{"compound": "Al5P3Se3", "space_group": "Pmm2", "method": "r²SCAN", "specific isochoric heat capacity c_v at T = 298 K [J g⁻¹ K⁻¹]": 0.504}
{"compound": "Ba₂LaTaO₆", "space_group": "R3̄", "method": "r²SCAN", "volume [Å³ per atom]": 16.2}
{"compound": "CaZr₂TeO₈", "space_group": "Cmmm", "system": "evaluated at temperature T = 600 K", "method": "r²SCAN", "size of cubic forces relative to harmonic forces in per cent for classical thermal motion": 19, "% of heat-carrying phonon scattering from 4ph processes": 17, "off-diagonal contribution to lattice thermal conductivity in percent": 12}
{"compound": "chalcopyrite ZnSnAs₂", "method": "r²SCAN", "temperature derivative of the energy gap at 300 K [meV/K]": -0.27, "zero-point renormalisation (ZPR) of E_g [meV]": -40, "band gap renormalization at 300 K [meV]": -96, "ΔE_g (0 K → 300 K) [meV]": -56, "average electronic dielectric constant": 13.70, "experimental value": "electronic permittivity = 13 (in the basal plane)"}
{"compound": "Ba(NH₃)(BH₄)₂", "space_group": "Pnma", "system": "n-type conduction", "method": "HSE06+SOC", "Seebeck coefficient S at T = 300 K and doping concentration 1e+18 cm⁻³ [μV/K]": -666, "Seebeck coefficient S at T = 300 K and doping concentration 1e+19 cm⁻³ [μV/K]": -468, "Seebeck coefficient S at T = 300 K and doping concentration 1e+20 cm⁻³ [μV/K]": -274, "Seebeck coefficient S at T = 300 K and doping concentration 1e+21 cm⁻³ [μV/K]": -97}
{"compound": "Er2O2(CN2)", "space_group": "P-3m1", "system": "holes", "method": "r2SCAN+SOC", "Seebeck coefficient S at T = 900 K and doping concentration 1e+18 cm⁻³ [μV/K]": 836, "Seebeck coefficient S at T = 900 K and doping concentration 1e+19 cm⁻³ [μV/K]": 637, "Seebeck coefficient S at T = 900 K and doping concentration 1e+20 cm⁻³ [μV/K]": 439, "Seebeck coefficient S at T = 900 K and doping concentration 1e+21 cm⁻³ [μV/K]": 242}
{"compound": "Ba5Ta4O15", "space_group": "P-3m1", "system": "holes", "method": "r2SCAN+SOC", "Seebeck coefficient S at T = 300 K and doping concentration 1e+18 cm⁻³ [μV/K]": 648, "Seebeck coefficient S at T = 300 K and doping concentration 1e+19 cm⁻³ [μV/K]": 451, "Seebeck coefficient S at T = 300 K and doping concentration 1e+20 cm⁻³ [μV/K]": 267, "Seebeck coefficient S at T = 300 K and doping concentration 1e+21 cm⁻³ [μV/K]": 126}
{"compound": "SrTa2V2O11", "space_group": "Cm", "method": "r²SCAN", "remark": "signs depend on the cell's orientation", "SHG tensor component d11 [pm/V]": 4.09, "SHG tensor component d12 [pm/V]": 1.32, "SHG tensor component d13 [pm/V]": -1.13, "SHG tensor component d32 [pm/V]": -0.74, "SHG tensor component d31 [pm/V]": 0.62, "SHG tensor component d33 [pm/V]": -0.13}
{"compound": "Bi2SiO5", "space_group": "C2/c", "method": "r²SCAN", "vibrational contribution to the free energy at 50 K [meV/atom]": 65, "vibrational contribution to the free energy at 100 K [meV/atom]": 62, "vibrational contribution to the free energy at 200 K [meV/atom]": 48, "vibrational contribution to the free energy at 298 K [meV/atom]": 26, "vibrational contribution to the free energy at 600 K [meV/atom]": -76, "vibrational contribution to the free energy at 1000 K [meV/atom]": -267}
{"compound": "Li₂SiF₆", "space_group": "P321", "method": "r²SCAN", "static k value": 6.0}
{"compound": "ZnMnAl₄Se₈", "space_group": "P4̄", "system": "evaluated at temperature T = 600 K", "method": "r2SCAN+rVV10", "lattice thermal conductivity along the a axis within a single 100 nm grain [W/mK]": 2.0, "lattice thermal conductivity κ_L of an individual 100 nm crystallite along the b axis [W/mK]": 2.0, "κ_L along c in a single 100 nm grain [W/mK]": 2.2}
{"compound": "Zn(IO₃)₂", "space_group": "P2₁", "method": "r²SCAN", "specific isochoric heat capacity c_v at T = 298 K [J g⁻¹ K⁻¹]": 0.422}